With r²SCAN, we obtain for a (120)-oriented surface of orthorhombic Co2MoWB2 in Pmn2_1 (remark: on (120), next to B, Co, Mo and W) a final-state energy for N2 dissociation onto adjacent sites (r2SCAN) of -2.49 eV.

Calculations on a (210)-oriented surface of orthorhombic CoHfP in Pnma with r²SCAN (remark: on (210), next to Co, Hf and P) yield a final-state energy for N2 dissociation onto adjacent sites (r2SCAN) of -0.46 eV.

With r²SCAN, we obtain for a (20-1)-oriented surface of monoclinic V7S8 in C2/m (remark: on the first side of (20−1), next to V) a final-state energy for N2 dissociation onto adjacent sites (r2SCAN) of -1.50 eV.

Calculations on a (112)-oriented surface of orthorhombic SnNi2Dy2 in Immm with r²SCAN (remark: on (112), next to Dy and Ni) yield a final-state energy for N2 dissociation onto adjacent sites (r2SCAN) of -1.66 eV.

Calculations on the (11-29) surface of Ca2Ir5Ga2 in R-3m with r²SCAN (remark: on (11−29), next to Ca, Ga and Ir) yield a final-state energy for N2 dissociation onto adjacent sites (r2SCAN) of 0.37 eV.

Calculations on a (010)-oriented surface of monoclinic V8S7 in Pm with r²SCAN (remark: on (010), next to V) yield a final-state energy for N2 dissociation onto adjacent sites (r2SCAN) of -4.03 eV.

With r²SCAN, we obtain for a (111)-oriented surface of cubic Be2Fe in Fd-3m (remark: on the Fe side of (111), next to Be and Fe) a final-state energy for N2 dissociation onto adjacent sites (r2SCAN) of -1.14 eV.

Calculations on a (010)-oriented surface of orthorhombic Al2Ru3Sc in Cmmm with r²SCAN (remark: on (010), next to Al, Ru and Sc) yield a final-state energy for N2 dissociation onto adjacent sites (r2SCAN) of -1.25 eV.

Calculations on the (201) surface of Ta3GeSi5 in C2 with r²SCAN (remark: on (201), next to Si and Ta) yield a final-state energy for N2 dissociation onto adjacent sites (r2SCAN) of -1.94 eV.

Calculations on a (11-20)-oriented surface of trigonal Al2Ru3Zr in P-3m1 with r²SCAN (remark: on (11−20), next to Al, Ru and Zr) yield a final-state energy for N2 dissociation onto adjacent sites (r2SCAN) of -1.43 eV.

With r²SCAN, we obtain for a (11-20)-oriented surface of trigonal Al4OsRu5Ti2 in P-3m1 (remark: on (11−20), next to Al, Os, Ru and Ti) a final-state energy for N2 dissociation onto adjacent sites (r2SCAN) of -1.98 eV.

Calculations on a (001)-oriented surface of orthorhombic SnRu2Dy2 in Immm with r²SCAN (remark: on (001), next to Dy and Ru) yield a final-state energy for N2 dissociation onto adjacent sites (r2SCAN) of -3.17 eV.